Computed values

Crystal  Space group  Method  Bulk modulus [GPa]
orthorhombic AuPd  Pmmn, no. 59  DFT (PBEsol)  190
tetragonal ZnInAlSe4  I-4, no. 82  DFT (LDA)  42
tetragonal Ti4Zr3VGe4  I-42m, no. 121  PET-MAD-S 1.6 (machine-learned potential)  112
tetragonal YNi2SiP  I4mm, no. 107  MACE-MPA-0 (machine-learned potential)  130
MnCoIrSn  Pmmm  DFT (PBEsol)  194
tetragonal AuCu2Zn  P4/mmm, no. 123  DFT (PBEsol)  156
Cd2HgBeS4  R3m  PET-OMat-S (machine-learned potential)  56
monoclinic tricalcium tungstate  C2/m, no. 12  PET-MAD-S 1.6+D3(BJ) (machine-learned potential)  133
SrZn2Pd3  P6/mmm  DFT (PBEsol)  108
tetragonal FeRhSi2  P4/mmm, no. 123  DFT (PBEsol)  236
cubic WMoCoAl  F-43m, no. 216  MACE-MPA-0 (machine-learned potential)  247
trigonal barium metaphosphate  P-31m, no. 162  PET-MAD-S 1.6 (machine-learned potential)  147
Ca4Sc2Ga4O13  I-42m  DFT (PBEsol)  86
MgZnSiO4  Imma  PET-OMat-S+D3(BJ) (machine-learned potential)  171
tetragonal TiW4  I4/m, no. 87  DFT (PBEsol)  273
InGaSeS  Pm  HISS  14